At the RPBE level, a Σ9 (221)[11̄0] symmetric tilt grain boundary in face-centred cubic Cu with Te replacing Cu at the boundary (GB area per Te atom 0.39 nm², pulled perpendicular to the GB at 0 K with Poisson contraction suppressed, GBs spaced 12 Å apart in a 80-site bicrystal of minimum transverse size 5.1 Å) (remark: not checked against measurements; usually a few % past an instability) shows a peak normal stress σ_max in an ab initio tensile test of 7.7 GPa.
At the HSE06 on r2SCAN geometries level, an ordered alloy formed by replacing 1 out of every 32 Ge atoms with Si in Ge (Fd3̄m, no. 227) (Ge₃₁Si (I4̄3m), uncharged cell, stretched in the [111] direction with all other strains free to relax) (remark: not checked against measurements; a rough estimate, from a coarse k-mesh; earlier instabilities weren't tested) shows an ideal strength in tension, estimated at the strain where the r2SCAN stress peaks of 15.1 GPa.
At the PBEsol level, an ordered alloy formed by replacing 1 out of every 16 W atoms with Nb in W (Im3̄m, no. 229) (W₁₅Nb cell in Pm-3m, no net charge, uniaxial-stress tension in [100], other stress components zero) (remark: not checked against measurements; earlier instabilities weren't tested) shows an ideal tensile strength (ITS, first local maximum in true stress) of 30.2 GPa and an engineering tensile strain at peak stress of 15 %.
At the r²SCAN level, BeTe (F-43m) (in tension along [110], other stresses relaxed) (remark: this method missed its lab check) shows an ideal tensile strength (ITS, first local maximum in true stress) of 11.7 GPa and a σ_ideal/E of 0.109.
At the r²SCAN level, an ordered alloy with Si on 1 of 16 Mo sites in Mo (Im-3m) (neutral Mo15Si cell of symmetry Pm-3m, in tension along [100], other stresses relaxed) (remark: not checked against measurements; earlier instabilities weren't tested) shows an ideal tensile strength (ITS, first local maximum in true stress) of 26.3 GPa, an engineering tensile strain at peak stress of 12.5 % and a change in ideal tensile strength relative to the pure host of -16.8 %.